{"compound": "Bi2Sb2Se3Te3", "space_group": "C2/m", "method": "PBE+D3(BJ)", "mean atomic volume [Å3/atom]": 29.7}